Calculated properties

According to LDA, potassium lithium copper chloride (KLiCu2Cl4) in I222, orthorhombic has a frequency of the lowest Γ-point optical mode (negative values denote imaginary frequencies) of 31.50 1/cm.
At the PBEsol level, a Ga dopant on a Sb site in NbSiSb in P4/nmm, tetragonal (1 out of 8) shows a DOS near EF (about ±0.4 eV) of 0.252 states/eV per atom.
According to r2SCAN+D3(BJ)-ATM, Ti3CuAl2 intermetallic in P2/m, monoclinic has a computed band gap of 0.00 eV.
At the r2SCAN level, a neutral Au-on-Rh antisite in Y3Rh2AuIn3 in P31m (27-atom cell, from the pure elements) shows an energy of formation of -0.32 eV.
According to SevenNet-0 (machine-learned potential), a neutral In vacancy defect (site 2 of 7) in In7GaPAs7 in P1, triclinic (32-site supercell, all Δμ = 0 relative to the elemental phases) has an energy of formation of 1.73 eV.
At the MACE-MPA-0 (machine-learned potential) level, a Hf dopant on an Y site in Y2PdGa intermetallic in Fm-3m, cubic (1 out of 16) shows a substitution energy of 0.52 eV.
According to r2SCAN, a Cl dopant on a Se site (site 4 of 4) in vanadium molybdenum niobium selenide (VMo2NbSe8) in P-6m2, hexagonal (1 out of 24) has a largest atomic spin magnetic moment of 1.119 μ_B.
According to r2SCAN, an I dopant on a Te site in sodium gallium telluride (NaGaTe2) in I-42d, tetragonal (1 out of 16) has a computed widest DOS gap near the Fermi level EF of 1.284 eV and a computed occupied-unoccupied gap of 0.321 eV.
According to r2SCAN, a neutral Br vacancy defect in CsSrSbBr6 in P312, trigonal (27-atom supercell) has a largest displacement of a host atom of 0.761 Å.
At the r2SCAN+rVV10 level, a (1 1 0) slab of Ti2Nb2CN3 in P4mm, tetragonal (film 6.5 angstroms in thickness) shows a DOS near EF (about ±0.2 eV) of 0.425 states/eV per atom.
According to BEEF-vdW, a neutral Co vacancy in NpCo2 in Fd-3m (24-atom cell) has a DOS near EF (about ±0.4 eV) of 1.971 states/eV per atom, a spin polarisation in the vicinity of the Fermi level of 42.38 %, a total spin magnetic moment of the cell of 19.02 μ_B and a largest atomic spin magnetic moment of 3.156 μ_B.
At the r2SCAN level, the (111) surface of Cs2NpBr6 in Fm-3m (6.3 Å film) (remark: doubtful: it includes the strain energy of another functional's geometry) shows a surface energy of 0.00 J m⁻².
According to r2SCAN+rVV10, a neutral Nb vacancy defect in KSrNb2O6F in Immm, orthorhombic (44-atom supercell) has a total spin magnetic moment of the cell of 1 μ_B and a largest atomic spin magnetic moment of 0.285 μ_B.
According to r2SCAN, calcium hafnium sulfide (Ca6HfS8) in Fm-3m, cubic has a formation energy of -2.34 eV/atom.
At the HSE06 level, PdSn5 in Fmmm shows a DOS near EF (about ±0.4 eV) of 0.397 states/eV per atom.
At the r2SCAN+SOC level, potassium rhodium arsenide (KRh2As2) in I4/mmm, tetragonal (remark: doubtful: it includes the strain energy of another functional's geometry) shows a formation energy of -0.71 eV/atom.